Task: estimate the r²SCAN-D4/SMD//B3LYP-D4 with no outer waters result for the displacement of 2 H₂O from [Sn(H₂O)₅]²⁺(aq) by C₂H₃O₂⁻(aq) to form [Sn(C₂H₄O₂)(OH)(H₂O)₂]⁺(aq) (ligand, in any protonation state: acetate) (remark: the same calculation in ωB97M-V/SMD missed its lab check; the method's mean absolute error on like measurements is 8.8 log units).
Answer: log K for binding at 25 °C 11.1

Task: estimate the RPBE//rev-vdW-DF2 result for the loss of one H atom from adsorbed CH₂C(N)CH₂O to the Cu(111) surface, leaving CH₂C(N)CHO* and H* (remark: not checked against measurements).
Answer: reaction energy for separately adsorbed reactants and products -0.32 eV

Q: What does LDA give for (Er + F)-doped rutile TiO₂ (8-f.u. cell, 1 Ti replaced with Er, 1 O replaced with F) (minimum-energy configuration among those examined, no residual stress, sp. gr. Cm, rutile parent-cell axes (a ≤ b)) (remark: the same calculation in r2SCAN+rVV10 missed its lab check; the cell is polar, so this may be a frozen ferroelectric's response; undoped rutile TiO2 comes out much too soft)?
A: The soft phonon frequency for polarization along a is 38 1/cm, the ω_soft (E ∥ b) is 38 1/cm, the soft-mode frequency (E ∥ c) is 123 1/cm, the soft-mode fraction of the ionic dielectric constant along a is 0.49, the fractional soft-mode contribution to ε_ion along b is 0.49 and the ratio of the soft-mode dielectric strength to the ionic permittivity along c is 0.12.

Task: estimate the r²SCAN+rVV10 result for the reaction BuSH → C4H9S* + H* (by C-H scission; BuSH = butanethiol) on bare Mo(110) (1.12 nm² cell) (remark: this method missed its lab check on barriers).
Answer: activation energy from the adsorbed state 0.66 eV and ΔETS (vs. separated reactants) -1.40 eV

Q: What does transition-state theory on HSE06-D3(BJ)//r²SCAN+rVV10 give for the reaction Si(nBu)(OH)3 → C4H11O3Si* + H* (by O-H scission, opening one of the surface's Si-O bonds; Si(nBu)(OH)3 = butyltrihydroxysilane) on amorphous SiO₂ with a methylated surface, used as a model of SiOCH, having 2.8 Si-CH₃ and 1.4 OH per square nanometer (in-plane cell area 1.45 nm², pressure of the gas 10 Pa) (remark: r2SCAN+rVV10 missed its lab check on sticking probabilities; one patch of a glass that a learned potential made; the product can fall back, so it assumes a further step that takes 1 s; the slab may have a lower form)?
A: The log10 of the site-normalized net reaction rate in s⁻¹ at 150 °C, with competing channels neglected is 1.1, the log10 of the site-normalized net reaction rate in s⁻¹ at 250 °C, with competing channels neglected is -1.1, the log10 of the site-normalized net reaction rate in s⁻¹ at 350 °C, with competing channels neglected is -3.4 and the log10 of the site-normalized net reaction rate in s⁻¹ at 450 °C, with competing channels neglected is -5.0.

Q: What does HSE06 give for a V_Si center in hafnium silicate (HfSiO₄) in I4₁/amd, #141 (charge +1, spin 3/2, about Cs symmetry, nucleus: Hf with 8 O at 2.11 to 2.22 Å, 4.63 Å from the atom with the most spin) (remark: this charge is never the stable one; a lower, rearranged state exists; the state is in doubt; the ground state is unsure; the isotropic part lacks core polarization)?
A: The isotropic component of the ¹⁷⁷Hf hyperfine tensor is -5.50 MHz and the ¹⁷⁷Hf anisotropic hyperfine parameter b (A∥ = a + 2b) is -0.27 MHz.

Q: What does ωB97M-V/C-PCM//B3LYP-D4 give for the wet-etch step in which aqueous HF₂⁻ cleaves the Si-Si dimer bond of SiH-Si on the H-capped nine-atom Si(100) cage representing silicon (3 additional explicit water molecules, 1 M etchant, associative mechanism) (remark: this method missed its lab check; no saddle was found, so a constrained structure stands in for it)?
A: The Gibbs free energy of TS2 (Si–Si bond cleavage) relative to the separated reactants at 25 °C is 69.3 kJ/mol.

Task: estimate the ωB97X-D3(BJ) result for the gas-phase ligand exchange Pt(MeCp)(CH3)3 + SiH2I2 → Pt(MeCp)(CH3)2I + SiH2ICH3.
Answer: ΔS‡ (298 K, 1 bar, singlet path, vs. separated reactants) -217.2 J/(mol K) and vibrational zero-point component of Δ‡H on the singlet PES referenced to the separated reactants 4.7 kJ/mol

Task: estimate the rev-vdW-DF2 result for the reaction RuCl2(CO)3* + AlH2* → RuCl(CO)3* + AlH2Cl* on Ru(0001) (remark: this method missed its lab check; the barrier may be too low, as DFT didn't follow the whole path).
Answer: activation barrier from reactants adsorbed at infinite separation 0.25 eV

Q: What does HSE06 give for wurtzite-type GaN with boron substituted on 25% of the cation sites (σ = 0, single SQS configuration, Ga₃₆B₁₂N₄₈) (remark: not checked against measurements)?
A: The k_t² is 0.0 %.

Q: What does DD-RSH-CAM give for a Sn_Zr center in polar orthorhombic zirconia (remark: this charge state isn't settled)?
A: The nearest-neighbour Sn–O distance, charge state +2 is 1.97 angstrom, the Δr(Sn) from the lattice site, q = +2 is 0.33 angstrom, the nearest-neighbour Sn–O distance, charge state 0 is 2.01 angstrom, the Δr(Sn) from the lattice site, q = 0 is 0.12 angstrom, the nearest-neighbour Sn–O distance, charge state -2 is 2.18 angstrom and the Δr(Sn) from the lattice site, q = -2 is 0.16 angstrom.

Task: estimate the r²SCAN+rVV10//rev-vdW-DF2 result for the reaction H₂* + Cl* → HCl* + H* on Al-terminated Al₃Ta(110) (remark: not checked against measurements).
Answer: reaction energy for separately adsorbed reactants and products 1.48 eV

Task: estimate the r²SCAN+rVV10 result for the ligand transfer F* + AlCl(CH3)2 → Cl* + AlF(CH3)2, which hands Cl to a top Ga atom (originally bonded to 6 F) on GaF3(01-12) at its sixfold site (2.01 nm² cell) (remark: not checked against measurements).
Answer: E_ads of the reactant prior to reaction (more negative = stronger binding) -2.52 eV, ΔE_rxn (separated reactants → separated products) -0.43 eV, ΔE_rxn (separated reactants → adsorbed products, before desorption) -3.09 eV and energy to desorb the gaseous product 2.66 eV

Task: estimate the PBE0-D3(BJ)/SMD//B3LYP-D4 result for Si-Ge bond breaking by H2O in the water-solvated SiF₃-GeH₃ cluster model of SiGe (associative mechanism, in pure water, 3 extra water molecules treated explicitly) (remark: this method missed its lab check).
Answer: relative Gibbs energy of the pre-reactive complex (25 °C, separated reactants as zero) 24.5 kJ/mol, free energy of TS1 (Si–O formation with H transfer) relative to the isolated reactants at 25 °C 57.4 kJ/mol, Gibbs free energy of the intermediate (adduct) relative to the separated reactants at 25 °C 12.9 kJ/mol, ΔG_TS2 (Si-Ge breaking + 2 H transfers, T = 25 °C, relative to the free reactants) 75.2 kJ/mol and Gibbs free energy of the product complex relative to the separated reactants at 25 °C -61.0 kJ/mol

Q: What does LAK on r²SCAN geometries give for a Zn atom (bonded to 4 O; 3.73 Å from the defect) at an O vacancy (charge +2; the missing O was bonded to 2 Ga and 3 Zn; nearest metals Zn at 2.1 Å, Ga at 2.2 Å, Zn at 2.4 Å, Zn at 2.4 Å and Ga at 2.8 Å) in amorphous InGaZnO₄ with a low mass density of 5.53 g cm⁻³ (remark: such values missed their lab check; a learned potential made the glass; includes a lasting rearrangement of the glass; the sign means little, as η is near 1)?
A: The zinc-67 quadrupolar coupling C_Q is 17.5 MHz.

Q: What does PBEsol + Boltzmann transport with a constant mean free path give for CaGa₂Al₂ in I4/mmm, #139 (r2SCAN-optimized geometry) (remark: not checked against measurements)?
A: The Δρ⊥/ρ0 (orbital, averaged over three axes, Bλ = 100 T·nm) is 4.3 %, the Δρ⊥/ρ0 (orbital, averaged over three axes, Bλ = 1000 T·nm) is 74 %, the orbital LMR at B × MFP = 100 T nm (mean of three axes) is 2.3 % and the orbital LMR at B × MFP = 1000 T nm (mean of three axes) is 26 %.

Task: estimate the B2GP-PLYP-D3(BJ)//ωB97X-D3(BJ) result for the gas-phase dissociation InMe3(NH3) → InMe3 + NH3 (remark: not checked against measurements).
Answer: bond dissociation energy D_0 0.63 eV

Task: estimate the PBEsol on rescaled r²SCAN geometries result for a free-standing (111) nanofilm (thickness 0.44 nm) of rhodium (Rh) in Fm3̄m, #225 (conduction along [12̄1] at 300 K, 2 atomic planes thick) (remark: not checked against measurements; the relaxation wasn't fully converged).
Answer: ballistic conductance per unit width for a Fermi level shift of -0.2 eV 12.0 G₀/nm, ballistic conductance per unit width for a Fermi level shift of -0.1 eV 12.0 G₀/nm, ballistic conductance per unit width for a Fermi level shift of +0.1 eV 11.4 G₀/nm and ballistic conductance per unit width for a Fermi level shift of +0.2 eV 11.1 G₀/nm

Q: What does scalar-relativistic r²SCAN give for an isolated Ar⁰–Ta⁰ atom pair (spin-polarized (unrestricted), lowest state found)?
A: The Nα − Nβ at R = 3.5 Å is 3.

Task: estimate the RPBE on r²SCAN geometries result for Cu solute in tungsten (W) in Pm3̄n, #223 (remark: the same calculation in r2SCAN missed its lab check).
Answer: activation energy for interstitial diffusion at equilibrium, referenced to the most stable site 5.14 eV

Task: estimate the ωB97M-V//ωB97X-D3(BJ) result for Pt(OAc)(g) dissociating to Pt(g) and OAc(g) (remark: not checked against measurements; a ground state's spin is unsure).
Answer: bond dissociation energy D_0 3.07 eV

Q: What does LDA give for zinc blende AlN with B on 8.33% of the cation sites (stress-free, one quasi-random Al44B4N48 cell) (remark: not checked against measurements)?
A: The a is 4.282 angstrom.

Task: estimate the r2SCAN result for the asymmetric 33.6° grain boundary (-2 -13 5)/(-3 -3 2) (Σ33) in fcc Al.
Answer: excess volume per area, ΔV/A 0.57 angstrom and shortest aluminum-aluminum distance 2.58 angstrom

Task: estimate the transition-state theory on r²SCAN+rVV10 result for the reaction O-[C6H11]* + MoCl5 → O-MoCl4* + [C6H11]Cl at a full inhibitor layer of 3-hexyne (bound by hexyne + H* → C6H11*; 2.7 per nm²), less one molecule per cell, on amorphous TiO₂ surface with an OH density of 4.1 nm⁻² (in-plane cell area 1.46 nm², pressure of the gas 10 Pa) (remark: not checked against measurements; an unconfirmed saddle; one patch of a glass that a learned potential made; with estimated vibrations).
Answer: log10 of the forward prefactor in s⁻¹ at 400 °C, with the adsorbed state as the initial state 11.6 and common logarithm of the forward reaction rate coefficient (per second, from the adsorbed state) at 400 °C -0.1